harmonic transition-state theory on RPBE//rev-vdW-DF2 gives on Ir(100), the step Ir(cyclo-CCHCHCHCH)(CO)₂(a) → Ir(CO)₂(a) + cyclo-CCHCHCHCH(a) (remark: an adsorbate's ring lies on the surface, and has nearly left its metal) a log10 k_fwd (s⁻¹) at 200 °C of 5.6, a log10 k_fwd (s⁻¹) at 300 °C of 6.9 and a log10 k_fwd (s⁻¹) at 400 °C of 7.8.